formula, space group, system, theory, remark, defect formation energy [eV]
ullmannite-type NiSbSe, -, "point defect V_Sb×, 24-atom host supercell, chemical potentials taken from the elemental phases", PET-OMat-S (machine-learned potential), -, 1.35
NbW₃S₄Se₄, P3m1, "point defect V_Se× (site 1 of 4), 36-atom host supercell, chemical potentials taken from the elemental phases", PET-MAD-S 1.6 (machine-learned potential), doubtful: it includes the strain energy of another functional's geometry, 2.05